Computed values

Q: What does GGA-PBEsol give for a single V atom adsorbed on the (0001) surface (Si/V termination) of C40-structured VSi2 (ideal bulk-truncated surface) (remark: the same calculation in r2SCAN missed its lab check on pure metals' adatoms; its lowest form is V on Si's site plus Si adatom; a lower path may exist; uses lower magnetic states in which it wasn't relaxed; this ideal face wouldn't be stable in equilibrium; the path runs obliquely to this direction)?
A: The migration barrier counted from the lowest metastable state on its path (along the faster of two perpendicular surface axes) is 1.60 eV and the saddle-point energy relative to the unreconstructed defect (along the faster of two perpendicular surface axes) is 0.71 eV.

Task: estimate the r²SCAN result for Ru on Si's site paired with one Si vacancy in Ru2Si [Pnma] (remark: this method missed its lab check on diffusion in compounds; its lowest form is Ru vacancy plus 2 × Ru on Si's site; a lower path may exist).
Answer: migration barrier along the b axis relative to the lowest metastable state on the path 3.19 eV, activated-state energy for defect transport in the b direction, measured from the unreconstructed structure 3.08 eV, migration barrier along c 3.78 eV, Ea of diffusion along [001], formation energy included, stoichiometric material at 300 °C 6.92 eV, c-direction migration barrier Em (reference: lowest metastable intermediate on the path) 3.49 eV and energy of the saddle point for c-axis diffusion above the unreconstructed defect configuration 3.17 eV

Task: estimate the GGA-PBEsol result for the Os_i defect in tetragonal Os2Al3 [I4/mmm] (remark: the same calculation in r2SCAN missed its lab check on diffusion in compounds; its lowest form is Os on Al's site plus Al interstitial; a lower path may exist; uses lower magnetic states in which it wasn't relaxed).
Answer: c-direction migration barrier Em (reference: lowest metastable intermediate on the path) 0.55 eV and energy of the saddle point for c-axis diffusion above the unreconstructed defect configuration 0.69 eV

Task: estimate the r²SCAN result for the Al_i defect in orthorhombic Ni5Al3 [Cmmm] (cell chosen so that a < b) (remark: this method missed its lab check on diffusion in compounds; its lowest form is Al on Ni's site plus Ni interstitial; a lower path may exist).
Answer: migration barrier along the b axis relative to the lowest metastable state on the path 0.41 eV, activated-state energy for defect transport in the b direction, measured from the unreconstructed structure 1.03 eV, migration barrier along c 1.51 eV, Ea of diffusion along [001], formation energy included, stoichiometric material at 300 °C 5.59 eV, c-direction migration barrier Em (reference: lowest metastable intermediate on the path) 0.41 eV and energy of the saddle point for c-axis diffusion above the unreconstructed defect configuration 1.03 eV

Q: What does GGA-PBEsol give for the Al vacancy on Al/Cu-terminated C2/m CuAl(100) (ideal cut, lowest-energy termination, cell with β = 125°) (remark: the same calculation in r2SCAN missed its lab check on pure metals' adatoms; its lowest form is Al vacancy plus Cu vacancy plus Cu adatom; this ideal face wouldn't be stable in equilibrium)?
A: The migration barrier across [0-10] relative to the lowest metastable state on the path is 1.51 eV and the TS energy across [0-10] relative to the unreconstructed defect is 1.50 eV.

Q: What does GGA-PBEsol give for the Ni adatom on NiAl(211) (CsCl-type, Al/Ni-terminated) (ideal bulk-truncated surface) (remark: the same calculation in r2SCAN missed its lab check on pure metals' adatoms; its lowest form is Ni on Al's site plus Al adatom)?
A: The migration barrier across [01-1] relative to the lowest metastable state on the path is 0.51 eV.

Task: estimate the RPBE result for substitutional Cu on the Al sublattice paired with a single Al vacancy in trigonal Cu2Al3 [P-3m1] (remark: the same calculation in r2SCAN missed its lab check on diffusion in compounds; its lowest form is Cu vacancy plus 2 × Cu on Al's site; a lower path may exist).
Answer: c-direction migration barrier Em (reference: lowest metastable intermediate on the path) 0.72 eV

Q: What does RPBE give for substitutional Ni on the Al sublattice paired with a single Al vacancy in trigonal Ni2Al3 [P-3m1] (remark: the same calculation in r2SCAN missed its lab check on diffusion in compounds; its lowest form is Ni vacancy plus 2 × Ni on Al's site; a lower path may exist)?
A: The c-direction migration barrier Em (reference: lowest metastable intermediate on the path) is 1.05 eV and the energy of the saddle point for c-axis diffusion above the unreconstructed defect configuration is 1.11 eV.